Formula	Symmetry	Functional	Result
Al2GaSc4Zn	R-3m	DFT (r2SCAN)	optical dielectric constant (real part, 633 nm) -0.74; imaginary part of the relative permittivity at 633 nm 27
Au4Ti3Zn2	C2/m	DFT (r2SCAN)	net magnetization 0.0 Bohr magnetons per atom
C14H4O6	P21/c	r2SCAN+rVV10	electron effective mass 1.50 m_e
K2MgPuS4	P2/m	r2SCAN shifted to the HSE06 gap	long-wavelength index of refraction 2.26; clamped-ion dielectric permittivity ε(∞) 5.12; refractive index at 589 nm 2.51; Δn (long-wavelength limit) 0.260; Δn at 589 nm 0.487; photon energy hν at the 1 per micron onset of direct absorption 1.79 eV
C15H14N2O	P-1	r2SCAN with spin–orbit coupling	valence-band spin-splitting energy 0.00 meV; α (VB spin splitting) 0.00 eV Å; energy separation of the spin-split conduction bands 0.00 meV; spin-splitting parameter α of the conduction band 0.00 eV Å
AuO8RuS2	P-1	hybrid DFT (HSE06)	computed electronic band gap 2.4 eV
NP2V6	C2/m	DFT (r2SCAN)	V/N 12 Å³ per atom
C14H12N2O	P-1	r2SCAN+rVV10	closest H–N contact distance 1.04 Å; closest C–H contact distance 1.08 Å; closest C–N contact distance 1.16 Å; closest C–O contact distance 1.25 Å; first-neighbor distance r(C–C) 1.39 Å
AgCrF6	P-1	r2SCAN+U+rVV10	bulk modulus B 41 GPa
AlH8LaLi2	P-1	DFT (r2SCAN)	formation enthalpy -0.4 eV/atom
SY2	P4/nmm	hybrid DFT (HSE06)	computed electronic band gap 0.0 eV
C10H8O8Zn	C2/c	r2SCAN with spin–orbit coupling	valence-band spin-splitting energy 0.00 meV; α (VB spin splitting) 0.00 eV Å; energy separation of the spin-split conduction bands 0.00 meV; spin-splitting parameter α of the conduction band 0.00 eV Å